Calculated properties

Compound, Symmetry, Case, Method, Result
ZrTi2Nb2N5, Imm2, -, r²SCAN, N(E) within ~0.2 eV of E_F 0.442 states/eV per atom
HfMoS4, Pm, "biaxial ε_∥ = -2%, (001) plane", PBE+D3(BJ), N(E) within ~0.2 eV of E_F 0.520 states/eV per atom; energy relative to the unstrained structure 10.98 meV atom⁻¹; mean in-plane stress (negative in compression) -4.644 GPa
rock salt yttrium monosulfide, -, -, WC, N(E) within ~0.2 eV of E_F 0.440 states/eV per atom; mean carrier speed at the Fermi energy 8.993 10⁵ m/s
TaW3, Ama2, -, r²SCAN, N(E) within ~0.2 eV of E_F 0.610 states/eV per atom